DFT results

[r²SCAN] Si vacancy near the interface in a HfO2/SiO2/Si(001) stack, interface 1: upper (001) face of Si next to SiO2, distance into Si: 4.4 Å, site coordination: 4 Si (remark: one site in one model; a metastable level in HSE06; the defect moves or rebonds away from this site; a nearby site is lower; a lower state of another sort isn't counted; not converged with the cell's size; the same calculation in HSE06 missed its lab check): ε(+2/+1) − E_VBM, Si = 0.10 eV
[TASK] interstitial Si near the interface of SiO2 on Si(001) (model 3), 2.3 Å from interface 1 on the a-SiO2 side, q = +2: 2 O + 2 Si neighbours, q = -2: 3 Si neighbours (remark: one site in one model; one charge is only metastable; includes a wider rearrangement of the stack; the defect moves or rebonds away from this site; not converged with the cell's size; its depth differs with its charge; the same calculation in HSE06 missed its lab check): ε(+2/0) − E_VBM, Si = -1.16 eV, ε(+1/0) − E_VBM, Si = -2.14 eV, ε(0/-1) − E_VBM, Si = 2.83 eV, ε(0/-2) − E_VBM, Si = 2.45 eV
[TASK] silicon vacancy close to the Si(001)/Si3N4 interface, site with 4 bonded Si neighbours, 3.8 Å into Si from interface 1 (remark: one site in one model; the defect moves or rebonds away from this site; includes a wider rearrangement of the stack; the carrier is trapped on other atoms nearby; its rebonding leaves an atom further out short of a bond; not converged with the cell's size; the same calculation in HSE06 missed its lab check): ε(0/-1) − E_VBM, Si = 0.49 eV
[r²SCAN] interstitial H near the Si(001)/HfO2 interface, 0.5 Å into the Si from interface 2, the lower (001) face of Si against HfO2, bonded to 1 O at charge +1, bonded to 2 Hf at charge -1 (remark: one site in one model; one charge is only metastable; its depth differs with its charge; the same calculation in HSE06 missed its lab check): ε(+1/0) − E_VBM, Si = 1.85 eV, ε(0/-1) − E_VBM, Si = -0.66 eV